Simulation summary

crystal, symmetry, method, bulk over shear modulus, longitudinal sound speed [km/s], transverse sound speed [km/s], mean sound speed [km/s], Debye temperature [K], minimum lattice thermal conductivity [W/(m K)]
Ba2YAlO5, P21/c, r2SCAN, 1.65, 5.32, 3.08, 3.42, 403, 1.0
K₃(B₁₂H₁₂)I, "R3̄m, rhombohedral", r2SCAN, 1.70, 3.91, 2.25, 2.49, 324, 0.89